HSE06 predicts that KNd2CuS4 (Cmcm) (remark: 4f levels left out) has a calculated least direct gap of 1.98 eV.
HSE06 gives rhombohedral ordered PbTe0.5S0.5 (R-3m, #166) a calculated least direct gap of 1.04 eV, a calculated band gap with spin-orbit coupling of 0.28 eV, a density of 7.84 g/cm³ and an energy above competing phases of 25 meV/atom.
HSE06 predicts that monoclinic Zn2CoTa2O8 (C2/c, #15) has a calculated least direct gap of 4.59 eV.
r2SCAN+rVV10 gives tetragonal CuCd2GaTe4 (I-4, #82) a calculated least direct gap of 0.77 eV.
HSE06 gives monoclinic gadolinium disulfide (P21/c, #14) a calculated least direct gap of 1.89 eV.
HSE06 gives monoclinic ordered CdSnSb0.5P1.5 (C2, #5) a calculated least direct gap of 0.80 eV.
HSE06 gives monoclinic Na2ZnSnO4 (Pc, #7) a calculated least direct gap of 3.47 eV.
HSE06 predicts that monoclinic SiPN3 (P21, #4) has a calculated least direct gap of 5.89 eV, a density of 3.00 g/cm³ and an energy above competing phases of 15 meV/atom.
HSE06 predicts that triclinic CaBr4 (P-1, #2) has a calculated least direct gap of 3.03 eV and a calculated band gap with spin-orbit coupling of 2.92 eV.
HSE06 predicts that cubic mercury chromite (Fd-3m, #227) has a calculated least direct gap of 3.09 eV.
HSE06 predicts that trigonal K2Ti(AsO4)2 (P-3, #147) has a calculated least direct gap of 4.97 eV, a density of 3.18 g/cm³ and an energy above competing phases of 17 meV/atom.
HSE06 predicts that TlIn5S7 (P21/m) has a calculated least direct gap of 1.23 eV.